Calculated properties

- UHCl6 in P-1: r2SCAN+rVV10 electron mass (at 13° from b) 8.6 m_e, electron mass (at 21° from [01−1]) 26 m_e
- Fe2P2O7·2H2O in P21/c: r2SCAN+U electron mass (at 7° from the normal to the bc plane) 47 m_e
- Y2CSe in R3m: DFT (r2SCAN) electron mass (in the ab plane) 0.27 m_e, electron mass (along c) 0.65 m_e
- Ba2S3 in I41md: r2SCAN+rVV10 electron mass (in the ab plane) 0.53 m_e, electron mass (along c) 24 m_e
- SrAl2Cl8 (strontium tetrachloroaluminate) in I41/acd: r2SCAN+rVV10 electron mass (in the ab plane) 0.47 m_e, electron mass (along c) 0.45 m_e
- C18H30O2 in P-1: r2SCAN+rVV10 electron mass (at 6° from [1−11]) 2.0 m_e, electron mass (at 26° from the normal to the ac plane) 2.9 m_e, electron mass (at 17° from [10−1]) 5.6 m_e
- CsLiSiAs2 in Cmme: r2SCAN+rVV10 electron mass (along c) 0.39 m_e, electron mass (along a) 0.54 m_e, electron mass (along b) 0.87 m_e
- Ag2Ga2SeS3 in C2: DFT (r2SCAN) electron mass (at 23° from the normal to the bc plane) 0.16 m_e, electron mass (along b) 0.17 m_e, electron mass (at 23° from c) 0.18 m_e